Calculated properties

Within r2SCAN+rVV10, AsN [C2/m, #12] is found to have an energy above the ground-state hull of 21 meV/atom, a cohesive energy (E_coh) of 3.93 eV/atom and a theoretical density of 3.18 g cm⁻³.
La2Ag2In3 [Cmcm, #63] was studied in r²SCAN, where its unscreened free-electron (Drude) plasma energy equals 2.65 eV, its lowest principal unscreened plasma frequency equals 2.29 eV, its energy of the lowest-lying plasmon equals 11.40 eV, its plasmonic figure of merit −ε′/ε″ at 633 nm equals 0.11, its solar absorptivity of the opaque material equals 45 % and its visible light transmittance of a 10 nm film equals 27 %.
Within r²SCAN, Fr3Be2F8 [R-3m, #166] is found to have a distance between the nearest beryllium and fluorine atoms of 1.54 Å and a distance between the nearest francium and fluorine atoms of 3.08 Å.
La3RuPd2 [P4/mmm, #123] was studied in r²SCAN, where its Bader partial charge averaged over La sites equals 1.32 e, its Bader partial charge averaged over Ru sites equals -1.43 e and its Bader partial charge averaged over Pd sites equals -1.27 e.
VC10N2H8F3 [I222] was studied in r2SCAN+rVV10, where its V quadrupolar coupling constant C_Q (absolute value) equals 12.9 MHz and its highest-frequency V NQR line equals 2.51 MHz.
Br2F5 [P-1, #2] was studied in HSE06, where its theoretical band gap equals 2.47 eV.
BiFeCr2O8 [C2/m, #12] was studied in r2SCAN+U, where its mean Bader atomic volume of bismuth equals 12.2 Å3, its mean Bader atomic volume of iron equals 7.5 Å3, its mean Bader atomic volume of chromium equals 7.1 Å3 and its mean Bader atomic volume of oxygen equals 12.0 Å3.
NiFeCrO4 [P2_1, #4] was studied in HSE06, where its theoretical E_g^dir equals 3.15 eV.